First-principles data

With r²SCAN, we obtain for the (11-23) surface of SrCaHf7O16 (R3) a surface energy γ of 1.06 J m⁻².

Calculations on Ge1 Ni4 O8 Ti1 (No. 216) with r²SCAN+U yield an E_f of -1.85 eV/atom.